DFT results

## titanium vanadium carbide Ti5VC3 [Cmmm, no. 65], neutral vacancy on the vanadium sublattice, 36 atoms per supercell
r2SCAN meta-GGA results
DOS within ~0.4 eV of E_F: 0.683 states/eV per atom

## zirconium titanium molybdenum silicide ZrTiMo2Si4 [Pmm2, no. 25]
r2SCAN meta-GGA results
DOS within ~0.4 eV of E_F: 0.617 states/eV per atom

## WTi2C2Si [P63/mmc, no. 194], Sn atom occupying a Si lattice site, 1 in every 8 substituted
r2SCAN meta-GGA results
DOS within ~0.4 eV of E_F: 0.451 states/eV per atom

## Ru-Cu-Al compound RuCu3Al6 [P3m1, no. 156], Cd atom occupying an Al lattice site (site 1 of 6), 1 in every 18 substituted
r2SCAN meta-GGA results
DOS within ~0.4 eV of E_F: 0.220 states/eV per atom

## MgHfBi [I4/mmm]
HSE06 hybrid DFT results
DOS within ~0.4 eV of E_F: 0.362 states/eV per atom

## Ti-Ir compound Ti3Ir [Immm, no. 71], neutral Ti on the Ir site, 36 atoms per supercell
mBEEF results
DOS within ~0.4 eV of E_F: 1.088 states/eV per atom

## La4Ni3O8 [I4/mmm], Cl substituting for Ni (site 2 of 2), 1 in 6
AM05 results
DOS within ~0.4 eV of E_F: 0.613 states/eV per atom
DOS spin polarization near E_F: -39.42 %
net μ_spin per cell: 3.159 μ_B
maximum atom-resolved spin moment: 1.063 μ_B

## Mn-Pt-Sn compound Mn3Pt12Sn [P4/mmm, no. 123]
DFT (PBEsol) results
DOS within ~0.4 eV of E_F: 0.752 states/eV per atom
DOS spin polarization near E_F: 31.51 %
maximum atom-resolved spin moment: 3.798 μ_B